DFT results

Formula; Space group; System; Theory; Remark; Result
gaseous MgH(NEtMe); -; name: (ethylmethylamido)hydridomagnesium; ωB97X-D3(BJ); -; "q_Hirshfeld(Mg) 0.55 e; Hirshfeld charge on the terminal H atom bonded to the central Mg -0.25 e; Hirshfeld charge on the NEtMe ligand -0.29 e"
shorted MIM capacitor with a wurtzite Al₀.₆₇Sc₀.₃₃N(0001) dielectric and Mo(110) electrodes; -; 8 cation planes thick, ordered alloy with zigzag chains of the rarer cation, bcc Mo strained to fit the film, abrupt single-domain model, with 2/3 N added for each outermost cation at its top interface, polarized away from the top interface; TASK on r2SCAN+rVV10 geometries; "not checked against measurements; an electrode reconstructed"; out-of-plane electric field in the film (negative when opposite to the polarization) -2.8 MV/cm
otherwise clean GaAs(001)-β2(2×4); -; reaction CH3* → CH3(g) (desorption of a radical) at a surface As atom, a neighbouring As bears nothing, the dimer is a top one, 2.55 nm² cell; rev-vdW-DF2//r2SCAN+rVV10; not checked against measurements; desorption reaction energy 1.50 eV
gadolinium- and titanium-doped Pca2_1 Hf₀.₅Zr₀.₅O₂ with the two dopants on 6.25% and 3.12% of the cation sites respectively and 1.56% of the O sites vacant for charge compensation; -; stress-free, one quasi-random Zr15Hf14Gd2TiO63 cell; LDA; not checked against measurements; "a-axis lattice parameter 5.196 angstrom; b 5.024 angstrom; c-axis lattice constant 5.044 angstrom"
bare Si(100), with buckled dimers (p(2×2)); -; "C atom (bonded to H and 2 C, and to Si of the surface; one of 2 alike) of intact adsorbed pyrrole, coverage 0.85 per nm²"; PBEsol ΔSCF on r2SCAN+rVV10 geometries; not checked against measurements; core-level C 1s binding-energy shift (relative to C bonded to H and 2 C in gaseous pyrrole) -0.77 eV
2×1 reconstruction of the clean Si(001) surface; -; "reaction PH3(g) → PH2* + H* (dissociative adsorption; PH2 goes to the Si atom and H to the As atom) at the two atoms of one dimer (bare Si and bare As), 2.36 nm² cell"; RPBE//r2SCAN+rVV10; "not checked against measurements; the adsorbed state is at another site"; E_ads before reaction (negative = bound) -0.72 eV
C1 Ta1; Fm3̄m, No. 225; F trapped at a vacancy of Ta, F next to 5 Ta and 7 C, host C displaced off the lattice sites, including the vacancy's formation, F taken from F2 gas, removed Ta referred to the pure element; PBEsol on rescaled r2SCAN geometries; not checked against measurements; "solution energy without ZPE correction 3.49 eV; solution energy including r2SCAN zero-point energy 3.50 eV"
α-Ge; -; -; PBEsol; the host's gap nearly or wholly closes in this functional; onsite force constant Φii of the germanium atom along any direction 10.9 eV/Å²
amorphous InGaZnO₄ with a low mass density of 5.24 g cm⁻³; -; "H atom (neighbours Ga at 1.52 Å (which has 3 O), Zn at 1.94 Å (4 O); nearest O at 2.05 and 2.73 Å) at an O vacancy holding one H (charge -1; as H on metal; the missing O was bonded to 1 In, 2 Ga and 1 Zn; nearest metals Zn at 1.6 Å, In at 2.0 Å, Ga at 2.3 Å, In at 3.2 Å and Ga at 3.4 Å)"; LAK on r2SCAN geometries; "such values missed their lab check, which had only other elements; a learned potential made the glass; it may ionize in a larger cell; metals trap two of the electrons, and in HSE06 such forms are almost never as stable as charge +1"; "²H quadrupole coupling C_Q (eQV_zz/h) 0.089 MHz; ηQ 0.19"
wz-GaN with a cation-site La concentration of 8.33%; -; (0001) film at +1% biaxial strain, one quasi-random Ga44La4N48 cell; PBEsol; the same calculation in HSE06 missed its lab check; calculated band gap (counting any defect levels) 1.4 eV
antipolar o-ZrO₂ (Pbca) with 6.25% Al cation substitution compensated by 1.56% vacancies on the O sublattice; -; clamped to the polar phase's (111) plane at -3% biaxial strain, in its own lowest orientation, one quasi-random Zr30Al2O63 cell; LDA; not checked against measurements; "shortest pseudocubic lattice parameter 4.944 angstrom; pseudocubic lattice parameter bpc, with apc ≤ bpc ≤ cpc 4.988 angstrom; longest cell edge in the pseudocubic setting 5.121 angstrom"
tBuCOOH adsorbed on Ru(0001), with a quarter layer of O in hcp hollows (2×2); -; coverage 0.99 per nm², intact; vdW-DF2; not checked against measurements; adsorption energy, defined as E(adsorbate/surface) − E(surface) − E(free adsorbate) -1.13 eV
amorphous Ga-Zn oxide (Ga:Zn = 1:1); -; "H atom (neighbours Ga at 1.57 Å (which has 3 O), Ga at 2.18 Å (4 O); nearest O at 2.40 and 2.69 Å) at interstitial H (charge -1; as H on metal; nearest metals Ga at 1.6 Å, Ga at 2.2 Å, Ga at 3.0 Å, Zn at 3.1 Å and Zn at 3.3 Å)"; r²SCAN; "such values missed their lab check, which had only other elements; a learned potential made the glass; usually not the lowest form at this charge"; "²H quadrupole coupling C_Q (eQV_zz/h) 0.079 MHz; ηQ 0.09"
a-SiO₂ (4.1 OH/nm²); -; "reaction O-H* + Ru(EtCp)(dmpd) → O-Ru(EtCp)* + Hdmpd (Ru(EtCp)(dmpd) = (2,4-dimethylpentadienyl)(ethylcyclopentadienyl)ruthenium) at a full inhibitor layer of acetic acid (bound by AcOH + OH* → C2H3O2* + H2O; 3.4 per nm²), less one molecule per cell,, 1.45 nm² cell, gas at 10 Pa"; transition-state theory on HSE06-D3(BJ)//r2SCAN+rVV10; "not checked against measurements; one patch of a glass that a learned potential made; the slab has a lower form; with estimated vibrations"; "log10 of the net rate per site in s⁻¹ at 150 °C, ignoring competing reactions -10.2; log10 of the net rate per site in s⁻¹ at 250 °C, ignoring competing reactions -8.6; log10 of the net rate per site in s⁻¹ at 350 °C, ignoring competing reactions -7.4"
Hf(MeCp)(NH) adsorbed on Hf/N-terminated HfN(100); -; -; rev-vdW-DF2; -; "d_min(Hf–N), adsorbate Hf to surface N 2.12 angstrom; shortest Hf(adsorbate)–Hf(surface) bond length 3.07 angstrom; d_min(N–Hf), adsorbate N to surface Hf 2.11 angstrom; maximum Hf–C bond distance in the adsorbate 2.56 angstrom; maximum C-C bond length within the adsorbate 1.50 angstrom; length of the Hf–N bond in the adsorbed state 2.01 angstrom"
gas-phase dissociative electron attachment e⁻ + HfCl3(OtBu) → HfCl3 + OtBu⁻; -; -; PBE0-D3(BJ)//ωB97X-D3(BJ); not checked against measurements; thermodynamic threshold energy at 0 K 3.71 eV
monoclinic HfO₂(1̄11) hydroxylated to 2.3 bridged and 2.3 terminal OH groups/nm²; -; "O atom (in C6H15O3Si; bonded to C and Si) of the adsorbed product of the step O-H* + Si(OEt)4 → O-Si(OEt)3* + EtOH, coverage 0.76 per nm²"; PBEsol ΔSCF on r2SCAN+rVV10 geometries; "its lab check passed, but had no case like this; the product may have lower forms"; "binding energy Eb of the oxygen 1s level with respect to the vacuum level of the surface without adsorbates (calibrated to one measured line) 536.53 eV; O 1s BE shift from the substrate signal 1.18 eV"
bare W(110) surface; -; "reaction Ta(NMe2)5 → Ta(NMe2)4* + NMe2* (Ta(NMe2)5 = pentakis(dimethylamido)tantalum) at a full inhibitor layer of (dimethylamino)trimethylsilane (bound by SiMe3(NMe2) → SiC5H14N* + ½ H2; 2.0 per nm²), less one molecule per cell,, 1.48 nm² cell"; r2SCAN+rVV10; "not checked against measurements; a product has no bond to the surface, and might desorb"; ΔEr for forming the adsorbed products from the non-interacting reactants -1.06 eV
amorphous In-Ga-Zn-O (In:Ga:Zn = 4:2:3); -; "In atom (neighbours O at 2.13, 2.20, 2.21, 2.26, 2.26 and 2.33 Å; nearest metal Zn at 3.10 Å; 4.94 Å from the defect) at an O vacancy (charge +1; the missing O was bonded to 3 In and 1 Zn; nearest metals Zn at 2.0 Å, In at 2.1 Å, In at 2.5 Å, In at 3.0 Å and Zn at 3.6 Å)"; r²SCAN; "not checked against measurements; a learned potential made the glass; it may ionize in a larger cell; this method's Ga and In couplings were 30 to 70% too small in two measured radicals; the isotropic part lacks core polarization; this form is never the stable one in HSE06"; "A_iso(¹¹⁵In) 209 MHz; ¹¹⁵In A-tensor principal value (smallest by absolute value) 205 MHz; principal ¹¹⁵In hyperfine coupling constant of intermediate magnitude 206 MHz; largest-magnitude principal value of the ¹¹⁵In hyperfine tensor 217 MHz"
CN* on C-precovered Rh(111), 4.0 C nm⁻²; -; 1.01 nm² cell; rev-vdW-DF2; the layer rearranges into a higher form than its reference, and a lower one may exist; "d_min(C–Rh), adsorbate C to surface Rh 1.94 angstrom; d_min(N–Rh), adsorbate N to surface Rh 2.40 angstrom; length of the C–N bond in the adsorbed state 1.21 angstrom"
layer of NH₂ adsorbed on the nickel/silicon-terminated (010) face of NiSi (indexed with b < a < c); -; 1.16 nm² cell; rev-vdW-DF2; "the surface itself rearranges; at best metastable in rev-vdW-DF2; lies above a mixture of thinner and denser layers in rev-vdW-DF2"; "electron work function at a surface coverage of 10.4 nm⁻² 2.60 eV; q_Bader per adsorbate (average, 10.4 nm⁻²) -0.72 e"
Mo interstitial in a-SiOCN with 11% H; -; charge +3, Fermi level at mid-gap, mean over cells' lowest sites; PBEsol on r2SCAN geometries; "not checked against measurements; the glass is a bond-switching model; the glass settled further in some cells"; "solution energy referenced to bulk Mo 8.27 eV; formation energy with μ_Mo set to the energy of an isolated Mo atom 1.16 eV"
low-k organosilicate glass (SiCOH) with a 1:3 CH3:Si ratio (Si₃₀C₁₀O₅₅H₃₀ supercell); -; reaction Si-O + NH3 → Si-NH2 + H-O of one molecule with one Si-O bond, mean over 3 typical bonds; rev-vdW-DF2 on r2SCAN+rVV10 geometries; "barely checked against measurements; the glass is a bond-switching model; probably about 0.2 eV too low, to judge by coupled cluster on molecules"; "TS energy (relative to the isolated molecule and bare glass) 1.62 eV; energy barrier relative to the most stable pre-reaction complex at the bond 1.39 eV"
gas-phase dissociative electron attachment e⁻ + ZnCl(dmp) → ZnCl⁻ + dmp; -; dmp: 3-dimethylaminopropyl; PBE0-D3(BJ)//ωB97X-D3(BJ); not checked against measurements; thermodynamic threshold energy at 0 K 1.38 eV